CAM-B3LYP gives monoclinic ZnSnMg4O6 in C2/m a theoretical minimum vertical band gap of 5.245 eV.

PBEsol gives K2PtCl6-type rubidium hexachlorotitanate(IV) a theoretical minimum vertical band gap of 2.137 eV.